Calculated properties

At the level of a mean-field microkinetic model on optB88-vdW//rev-vdW-DF2 (worse than guessing on published processes), thermal ALD of NiSi on Ni/Si-terminated NiSi(111) from Ni(dmap)2, then Si3H8 (doses: 10 Pa for 2 s then 100 Pa for 10 s, with 5 s purges, dmap: 1-dimethylamino-2-propoxide) (remark: this model missed its lab check; the precursor already loosens a ligand as it lands; the model has no sink for the precursor's carbon, so any that stays limits growth; saturation is unsure, as dense layers rebuild the surface; no growth of NiSi, with solid C favoured; that may be false, as this functional puts deposition too far uphill; not yet steady) shows a net areal density of Ni atoms added per cycle at 200 °C of 0.0065 atoms/nm² and a net areal density of Si atoms added per cycle at 200 °C of 0.013 atoms/nm².
According to a mean-field microkinetic model on RPBE//rev-vdW-DF2 (worse than guessing on published processes), thermal Ni2Si ALD with the precursor Ni(CO)4 followed by the co-reactant Si3H8 on nickel-terminated δ-phase Ni2Si(100) (lattice constants b < a < c) (doses: 10 Pa for 2 s then 100 Pa for 10 s, with 5 s purges) (remark: this model missed its lab check; growth from the precursor alone may be false; the model has no sink for the precursor's carbon, so any that stays limits growth; saturation is unsure, as dense layers rebuild the surface; unlimited, CVD-like growth from an endless supply of gas, off the film's composition, with solid C favoured) has a net areal density of Ni atoms added per cycle at 200 °C of 1700 atoms/nm², a net areal density of Si atoms added per cycle at 200 °C of 3500 atoms/nm², a net areal density of Ni atoms added per cycle at 300 °C of 28000 atoms/nm² and a net areal density of Si atoms added per cycle at 300 °C of 56000 atoms/nm².